{"compound": "MoCl2(CO)2(g) dissociating to MoCl2(CO)(g) and CO(g)", "method": "B2GP-PLYP-D3(BJ)//ωB97X-D3(BJ)", "remark": "not checked against measurements; a ground state's spin is unsure", "bond dissociation energy at 0 K [eV]": 1.96}
{"compound": "gas-phase dissociation AlMe(AsH3) → Al(AsH3) + CH3", "method": "r²SCAN-D4//ωB97X-D3(BJ)", "remark": "not checked against measurements", "bond dissociation energy at 0 K [eV]": 2.58}